optB88-vdW//r2SCAN+rVV10 run on a-Al2O3 slab with 7.2 surface OH per nm², reaction OH* + MeSO3H → O3SMe* + H2O (MeSO3H = methanesulfonic acid), 1.11 nm² cell (remark: not checked against measurements; one patch of a glass that a learned potential made; the slab has a lower form) finished: reaction energy (from the separated reactants to the adsorbed products) = -1.61 eV, reaction energy (from the separated reactants to the separated products) = -0.23 eV, desorption energy of the gaseous product = 1.38 eV